Calculations on an As_Si-N_i pair in 4H-SiC (4H polytype, charge +1, C1 symmetry, local vibrational mode: the 3rd highest of 4) with RPBE at r2SCAN's lattice (remark: may lie within the host's longitudinal optical band) yield a wave number within the harmonic approximation of 992 cm⁻¹.
With r2SCAN+rVV10, we obtain for the band of the rock of CH3 bonded to Hf (the lower in wavenumber of 2 such; one mode per cell) at the reacting site after the step O-H* + HfCp2Me2 → O-Hf(C5H5)2Me* + CH4 on (101)-oriented alpha-cristobalite SiO2 with 4.9 Q3 Si-OH surface sites per nm² (cell area 1.6 nm²) (remark: such values missed their lab check in r2SCAN+rVV10; the product may have lower forms; less sure, as it couples to atoms that were held) a wave number (harmonic) of 587 cm⁻¹ and a harmonic vibrational frequency upon H-to-D isotopic substitution of 446 cm⁻¹.
Calculations on the band of the C-H stretch of CH2 bonded to C and three Ru (the lower in wavenumber of 2 such; one mode per cell) at the reacting site after the step ZnEt* → Zn* + Et* (earlier: ZnEt2 dissociates at its bond to Et) on bare ruthenium (0001) substrate (cell area 1.0 nm²) with rev-vdW-DF2 (remark: such values missed their lab check in r2SCAN+rVV10; the product may have lower forms) yield a wave number (harmonic) of 2314 cm⁻¹.
With PBEsol at r2SCAN's lattice, we obtain for a C_N-N_O pair in sinoite (Si2N2O) (charge +2, C1 symmetry, local vibrational mode: the 2nd highest of 2, mainly a stretch of Si-N, in a phonon gap) (remark: its lab check passed, but had no case like this; may lie within the host's longitudinal optical band) a wave number within the harmonic approximation of 786 cm⁻¹.
Calculations on the band of the Hf-O stretch of OH bonded to Hf (mixed with the torsion of OH bonded to Hf; one mode per cell) at the reacting site before the step O-H* + InMe3 → O-InMe2* + CH4 on hydroxylated (-111)-oriented monoclinic HfO2 surface with 2.3 × 10¹⁴ terminal and 2.3 × 10¹⁴ bridging OH per cm² (cell area 1.3 nm²) with DFT-PBEsol (remark: such values missed their lab check in r2SCAN+rVV10) yield a wave number (harmonic) of 508 cm⁻¹.
Calculations on C on Ge's site next to interstitial F in diamond-cubic Ge in Fd-3m (at the measured lattice, charge +1, Cs symmetry, local vibrational mode: the 2nd highest of 4) with hybrid DFT (HSE06) yield a vibrational wavenumber in the harmonic approximation using a cell with 64 sites and a single k point of 563 cm⁻¹.
With r2SCAN+rVV10, we obtain for the band of the antisymmetric deformation of GeH3 bonded to Ge (2 modes per cell) at the reacting site after the step Ge2H6(g) → Ge2H5* + H* (at two bonded surface atoms (bare Si and bare Si)) on otherwise H-terminated Si(110) (cell area 1.3 nm²) (remark: the product may have lower forms) a harmonic vibrational frequency (intensity-weighted average) of 884 cm⁻¹ and a harmonic vibrational frequency upon H-to-D isotopic substitution of 628 cm⁻¹.
Calculations on a Si_Y-Zr_Y pair in C-type Y2O3 (charge -2, C1 symmetry, local vibrational mode: the only one found about its light atoms, mainly a stretch of O-Si) with HSE06 at r2SCAN's lattice (remark: its lab check passed, but had no case like this) yield a wave number within the harmonic approximation of 675 cm⁻¹.